A C atom (in a molecule with no bond to the surface; bonded to 3 H and N; one of 6 alike) of intact adsorbed ZrCp(NMe2)3 on amorphous SiO2 with 4.1 OH groups/nm² (coverage 0.69 × 10¹⁴ cm⁻²) was studied in HSE06 ΔSCF on r²SCAN+rVV10 geometries (remark: its lab check passed, but had no case like this; one small patch, and a learned potential made the glass; the surface is metastable, as it has a lower form; at best metastable, as a reacted form is lower), where its C 1s core-level binding energy (CLBE, from the surface's pre-adsorption vacuum level, aligned to one measured peak) equals 291.34 eV.